crystal  case  theory  remark  mean N 1s BE shift vs. defect-free bulk in the initial-state approximation (2 atoms 1.9 Å from the defect centre, lower-valued of 2 groups at this distance) [eV]  initial-state ΔEB(N 1s) w.r.t. perfect crystal (one atom at r = 1.9 Å from defect center, higher-valued of 2 site types at this r) [eV]  N 1s initial-state CLS (binding-energy scale, perfect-crystal reference) of one atom at a distance of 2.8 Å from the defect centre [eV]  mean initial-state N 1s binding energy shift of 2 atoms at 3.0 Å from the defect centre, relative to the pristine crystal [eV]  mean initial-state N 1s binding energy shift of 2 atoms at 3.1 Å from the defect centre, relative to the pristine crystal [eV]  mean initial-state N 1s binding energy shift of 2 atoms at 3.7 Å from the defect centre, relative to the pristine crystal [eV]
beta-silicon nitride  vacancy-B pair (V_N–B_Si), net charge 0, on the nitrogen lattice site with 3 N–Si bonds of 1.73 Å  DFT (r2SCAN)  such values missed their lab check  0.15  0.31  0.13  0.13  0.05  -0.04